Simulation summary

We ran HSE06 on a H interstitial defect (H_i) in Sb3 Sc1 Te6 in R-3m and found that its (+/-) transition level above the valence band is 0.74 eV and its (+/-) transition level below the conduction band is 0.28 eV.

We ran HSE06 on the Cl-C pair (Cl_O–C_O) in monoclinic gallium oxide (remark: C_O–Cl_O(+5) may not be converged; the host may rearrange around C_O–Cl_O(+5)) and found that its (5+/+) transition level above the valence band is 1.99 eV and its (5+/+) transition level below the conduction band is 2.19 eV.